{"formula": "orthorhombic LaPt4Al", "sg": "Cmmm, no. 65", "xc": "r2SCAN", "real permittivity ε′ at 633 nm": -4.3, "absorptive part ε_2 of the complex permittivity for 633 nm light": 21}
{"formula": "cubic Pd3Sn2S2", "sg": "I213, no. 199", "xc": "r2SCAN", "imaginary part of the interband dielectric function at 0.5 eV": 93, "imaginary part of the interband dielectric function at 0.75 eV": 61, "imaginary part of the interband dielectric function at 1 eV": 35, "imaginary part of the interband dielectric function at 1.25 eV": 22, "imaginary part of the interband dielectric function at 1.5 eV": 16, "imaginary part of the interband dielectric function at 2 eV": 13}